DFT results

According to ωB97M-V/C-PCM//B3LYP-D4, H<sub>3</sub>O⁺-mediated hydrolysis of the Si–O bond of Si(OH)<sub>3</sub>-OH in water (extra explicit waters: 4, etchant: 1 M, mechanism: associative) (remark: this method missed its lab check; probably too high, as the hydronium must stay beside the bond) has a ΔG(separated reactants → reactant complex) at 25 °C of 30.5 kJ mol⁻¹, a Gibbs free energy of the intermediate (adduct) relative to the separated reactants at 25 °C of 61.6 kJ mol⁻¹, a ΔG‡ of TS2 (Si–O scission with 2 H transfers, 25 °C) measured from the separated reactants of 71.9 kJ mol⁻¹ and a ΔG of the product complex vs. separated reactants (25 °C) of 20.0 kJ mol⁻¹. At the PBE0-D3(BJ)//ωB97X-D3(BJ) level, the gas-phase protolysis MnCp2 + CH3OH → Mn(CH3O)Cp + CpH (remark: the same calculation in ωB97M-V missed its lab check on transition metals' reaction enthalpies; a ground state's spin is unsure) shows a 298 K reaction enthalpy of 42.7 kJ mol⁻¹. At the PBEsol level, a single Ta adatom at a close-packed step on the Ir(100) surface shows a ΔE(terrace → step foot) of -0.388 eV. According to detailed balance with unit sticking on rev-vdW-DF2, AlCp adsorbed on Al-terminated Ni2Al3(10-11) (remark: this method missed its lab check on binding energies) has a base-10 logarithm of the desorption rate constant in s⁻¹ at 200 °C of -1.4, a base-10 logarithm of the desorption rate constant in s⁻¹ at 300 °C of 1.5 and a base-10 logarithm of the desorption rate constant in s⁻¹ at 400 °C of 3.6. According to r²SCAN ΔSCF, a hydroxyl's O at interstitial H (charge -1; with two electrons trapped on metals) in amorphous Ga-Zn oxide (Ga:Zn = 1:5) (remark: a learned potential made the glass; some sites may ionize in a larger cell; most sites include a lasting rearrangement of the glass; most sites are probably less stable than at charge +1) has a dispersion (1 s.d.) of oxygen 1s core-level shifts among 30 sites of 0.43 eV. At the LDA + Landauer transport level, Mn at the (11-24)[1-100] symmetric tilt grain boundary in hcp Ru (substituting for Ru, 3.1 solute atoms per nm²) (remark: the same calculation in r2SCAN missed its lab check on pure metals' clean boundaries; what a magnetic solute adds depends strongly on the functional; may not be converged) shows a spin-up RA product of 1.29 fΩ m² and a RA of the spin-down channel alone of 1.38 fΩ m². According to B3LYP-D4/C-PCM, the first transition state for Si-O bond cleavage by F⁻ in the SiO<sub>2</sub> cluster model Si(OSiH<sub>3</sub>)(OH)<sub>2</sub>-OSiH<sub>3</sub> in water (no further explicit waters, etchant at 1 mol/L, associative path; at this point: Si-F forms) has a d(Si–O) for the bond to the leaving group of 1.641 angstrom, an imaginary frequency (absolute value) of 121 cm⁻¹, a length of the partially formed Si-F bond of 2.367 angstrom and a forming bond–leaving group bond angle of 79 deg. According to r²SCAN+rVV10, one Cd atom on free-standing monolayer 1H-WS2 with a vacancy of one W and all its six S neighbours (where it lands, in a periodic sheet of 74 atoms) has a HOMO energy relative to the vacuum level on the atom's side of -5.71 eV and a bottom empty electronic level, measured from the vacuum level on the side where the atom sits of -5.52 eV. At the HISS level, a rhodium substitutional on gallium in CuAu-I ordered In<sub>0.5</sub>Ga<sub>0.5</sub>As (total spin moment of 1 μB in the +1 charge state and 2 μB in the 0 charge state) (remark: the spin is unsure) shows a ΔQ (+1/0) of 2.74 amu^½ Å and a max. atomic displacement, +1/0 of 0.12 angstrom. According to ωB97M-V with measured sublimation enthalpies, Rh(CH<sub>2</sub>CHCH<sub>2</sub>)(CO)<sub>2</sub>(g) + 4 O<sub>2</sub>(g) → Rh(s) + 5 CO<sub>2</sub>(g) + (5/2) H<sub>2</sub>(g) (remark: this method missed its lab check) has a reaction enthalpy at 298 K of -18.29 eV. At the PBE0-D3(BJ)/SMD//B3LYP-D4 with no outer waters level, the aqueous conversion of [Zr(HPO4)2(OH)(H2O)2]⁻ (pentagonal bipyramidal, singlet, ligand bound by 4 phosphoryl O, protonated at phosphoryl O ×2) to [Zr(HPO4)2(OH)(H2O)3]⁻ (pentagonal bipyramidal, singlet, ligand bound by 3 phosphoryl O, protonated at phosphoryl O ×2) (balanced by liquid water; ligand, in any protonation state: phosphate) (remark: not checked against measurements) shows a standard Gibbs energy difference (products − reactants) at 25 °C of 3.7 kJ mol⁻¹. At the ωB97M-V/C-PCM//B3LYP-D4 with no outer waters level, the reaction [Ti(H<sub>2</sub>O)<sub>6</sub>]³⁺ + C<sub>4</sub>H<sub>4</sub>O<sub>6</sub>²⁻ ⇌ [Ti(C<sub>4</sub>H<sub>4</sub>O<sub>6</sub>)(H<sub>2</sub>O)<sub>4</sub>]⁺ + 2 H<sub>2</sub>O in aqueous solution (ligand, in any protonation state: L-tartrate) (remark: the same calculation in ωB97M-V/SMD missed its lab check) shows a log₁₀ K<sub>bind</sub> (25 °C) of 32.4. At the r2SCAN level, an additional Ge atom in porous low-k organosilicate (SiCOH) containing two CH3 groups for every three Si (net charge 0, mean of per-cell minimum-energy sites) (remark: the glass is a bond-switching model) shows a Bader effective charge of Ge, positive for electron loss of 1.25 e and a net spin magnetization of 0.0 Bohr magnetons. At the r2SCAN level, an interstitial Fe impurity in carbon-doped silicon oxide (SiCOH) with 2 CH3 per 3 Si (q = -1, midgap Fermi level, mean over the most stable site in each supercell) (remark: not checked against measurements; the glass is a bond-switching model) shows an incorporation energy with respect to bulk Fe of 5.35 eV and a solution energy referenced to the isolated Fe atom of 0.72 eV. According to r²SCAN+rVV10, the reaction SiH3CH3(g) → SiH3* + CH3* (dissociative adsorption) at the two atoms of one dimer (bare Ge and bare Ge) on otherwise Cl-covered Ge(001)-2×1 (2.56 nm² cell) has a zero-point energy correction to the activation energy from the adsorbed state of -0.03 eV, a zero-point energy correction to the transition-state energy relative to the separated reactants of 0.01 eV, a ZPE correction to the adsorption energy of the unreacted adsorbed state of 0.04 eV and a ZPE contribution to the overall reaction energy, from the separated reactants to the product of 0.04 eV. At the LAK on r²SCAN geometries level, an O atom (bonded to 1 Ga and 3 Zn; 3.08 Å from the defect) at an O vacancy holding two H (charge 0; as two H on metals; the missing O was bonded to 4 Zn; nearest metals Zn at 1.6 Å, Zn at 1.8 Å, Zn at 2.3 Å, Zn at 2.6 Å and Zn at 3.4 Å) in a-GaZnO (Ga:Zn = 1:2) (remark: such values missed their lab check; a learned potential made the glass) shows a ¹⁷O quadrupole coupling constant (C_Q) of -1.98 MHz. At the r2SCAN level, a calcium substitutional on magnesium in normal spinel magnesium aluminium oxide shows a d<sub>min</sub>(Ca–O), q = +1 of 2.09 angstrom, a Δr(Ca) from the lattice site, q = +1 of 0.07 angstrom, a d<sub>min</sub>(Ca–O), q = 0 of 2.10 angstrom and a Δr(Ca) from the lattice site, q = 0 of 0.01 angstrom. According to RPBE//r²SCAN+rVV10, the reaction TiCl4 → TiCl3* + Cl* (dissociative adsorption) on bare GaAs(110) surface (lateral cell area of 1.35 nm²) (remark: not checked against measurements) has a precursor-state adsorption energy before reaction (negative = bound) of 0.43 eV and a reaction energy relative to the separated reactants of 0.36 eV. At the r²SCAN+rVV10 level, the reaction O-H* + Ta(NMe2)5 → O-Ta(NMe2)4* + HNMe2 (first ligand exchange) on Si(100)-(2×1), with one OH and one H on each dimer, and every OH on the same side of the row (1.18 nm² cell) shows a length of the newly formed Ta–O bond in the product of 1.96 angstrom. At the r2SCAN level, a scandium substitutional on titanium in AlTi<sub>2</sub>C in P6<sub>3</sub>/mmc (remark: not checked against measurements) shows a Sc impurity formation energy, referenced to bulk Sc and bulk Ti of 0.74 eV. According to HSE06, S on C's site next to a vacancy of Si in 4H-SiC in P63mc (4H polytype, charge -1, spin 1/2, on the hexagonal site of C and the quasi-cubic site of Si, about C1 symmetry) has a net spin magnetization summed over all C sites of 0.92 electrons, a net spin magnetization summed over all S sites of 0.02 electrons and a net spin magnetization summed over all Si sites of 0.06 electrons. At the r2SCAN level, a bismuth substitutional on niobium in columbium carbide in Fm-3m (Δμ<sub>i</sub> ≤ 0 and vacancy E<sub>f</sub> ≥ 0 as the only bounds on the rich limits, no limits from other compounds) (remark: not checked against measurements) shows a Bi impurity formation energy in the Nb-rich limit, referenced to bulk Bi of 6.28 eV and a Bi impurity formation energy in the C-rich limit, referenced to bulk Bi of 6.21 eV. At the PBEsol molecular dynamics level, one impact of a neutral 25 eV Ne atom on NH<sub>2</sub>/NH-terminated amorphous Si<sub>3</sub>N<sub>4</sub> after structural rearrangement (incident along the normal, aimed at a point 0.1 Å from the highest Si atom, on a line that passes 0.60 Å from H 0.7 Å above the top and 0.66 Å from N at the top, slab at 0 K) (remark: not checked against measurements; one trajectory, not a mean; a learned potential made the glass) shows a Ne projectile depth at deepest penetration (from the topmost host atom, positive downward) of 0.08 angstrom and a peak recoil energy among slab atoms of 11.16 eV. According to LAK on r²SCAN geometries, an O atom (bonded to 4 In; 2.59 Å from the defect) at interstitial H (charge -1; as H on metal; nearest metals In at 1.9 Å, In at 2.0 Å, In at 2.9 Å, In at 3.3 Å and In at 3.4 Å) in amorphous form of In<sub>2</sub>O<sub>3</sub> (remark: such values missed their lab check; a learned potential made the glass; the structure isn't a minimum in HSE06; usually not the lowest form at this charge) has a ¹⁷O quadrupole coupling constant (C_Q) of 2.39 MHz.